First-principles data

binary-encounter-Bethe (BEB) theory on Hartree-Fock orbitals with an ωB97M-V threshold predicts that gaseous Sc(SiH3)3 (name: tris(silyl)scandium) (remark: not checked against measurements; Hartree-Fock's electronic state may differ from DFT's) has a total EI cross section (10 eV) of 0.666 Å², a total EI cross section (12 eV) of 1.84 Å², a total EI cross section (15 eV) of 4.88 Å², a total EI cross section (20 eV) of 9.57 Å², a total EI cross section (30 eV) of 15.3 Å² and a total EI cross section (50 eV) of 18.3 Å².